Computed values

Cs3Cu2Zn2Te7 in C2/m, element: Te by r2SCAN, initial state alone => average Te 3d5/2 binding energy in the initial-state approximation 571.50 eV, range of initial-state Te 3d5/2 binding energies across sites 1.64 eV
KPtSc2Te6 in R-3m, element: Te by r2SCAN, initial state alone => average Te 3d5/2 binding energy in the initial-state approximation 571.56 eV, range of initial-state Te 3d5/2 binding energies across sites 1.75 eV
Cs1 La1 Te3 Zn1 in #63, element: Te by r2SCAN, initial state alone => average Te 3d5/2 binding energy in the initial-state approximation 570.50 eV, range of initial-state Te 3d5/2 binding energies across sites 0.45 eV